{"formula": "La2N5TiV", "sg": "Cmc2_1", "xc": "DFT-r2SCAN", "total-energy difference E(nonpolar reference) − E(polar) [meV per atom]": 207}
{"formula": "BaSrAg2Se2F2", "sg": "P4mm", "xc": "DFT-r2SCAN", "E_form [eV per atom]": -2.27}
{"formula": "GeMg2P4Sn", "sg": "I-4", "xc": "DFT-r2SCAN", "electron-phonon contribution to the band gap temperature coefficient at 300 K (fixed lattice) [meV/K]": -0.48, "electron-phonon zero-point renormalization of the band gap (fixed lattice) [meV]": -97, "fixed-lattice el-ph ΔE_g(300 K) including ZPR [meV]": -191}
{"formula": "X1-lanthanum monosilicate", "xc": "DFT-r2SCAN", "frequency of the highest phonon mode [cm⁻¹]": 1024, "maximum longitudinal phonon frequency at the Gamma point [cm⁻¹]": 1023, "phonon band center [cm⁻¹]": 375, "Debye temperature from the first moment of the phonon density of states [K]": 720, "widest gap in the phonon density of states [cm⁻¹]": 277, "zero-point vibrational energy [meV per atom]": 69.8}